Simulation summary

Q: What does r2SCAN+D3(BJ) give for HRhS2 (Pmn21)?
A: The computed band-gap energy is 0.55 eV.

Task: estimate the HSE06 result for the (10-11) surface of Ti2N (P-31m) (9.7 Å film).
Answer: computed band-gap energy 0.00 eV